Crystal & Case & Functional & Remark & C_Q (e²qQ/h) of ¹⁷O [MHz] & ηQ \\
\hline
amorphous InGaZnO₄ cooled from the melt at 270 K/ps & O atom (bonded to 3 In and 1 Ga at 1.90 to 2.36 Å), quenched structure 3, no defects & r2SCAN & such values missed their lab check; a learned potential made the glass & -2.86 & 0.29 \\